When wurtzite Al0.67Sc0.33N with Mg on 8.33% of the cation sites and Hf on 8.33% of the cation sites (stress-free, one quasi-random Al24Sc16Hf4Mg4N48 cell, single domain) is calculated with r2SCAN (remark: the same calculation in r2SCAN+rVV10 missed its lab check), the piezoelectric constant d33 is 55.2 pm/V, the piezoelectric constant d31 is -18.8 pm/V, the piezoelectric constant d15 is -1.7 pm/V and the piezoelectric constant d33,f of a clamped film (along c) is 21.55 pm/V. We ran PBEsol on wurtzite-type AlN with strontium substituted on 4.17% and germanium on 4.17% of the cation sites (stress-free, one quasi-random Al44Sr2Ge2N48 cell, single domain) (remark: the same calculation in r2SCAN+rVV10 missed its lab check) and found that its piezoelectric constant d33 is 6.3 pm/V, its piezoelectric constant d31 is -2.6 pm/V, its piezoelectric constant d15 is -3.9 pm/V and its piezoelectric constant d33,f of a clamped film (along c) is 4.68 pm/V.